RbMgBi in P4/nmm
functional: MACE-MPA-0 (machine-learned potential)
highest zone-centre vibration of the computed cell: 215.3 cm⁻¹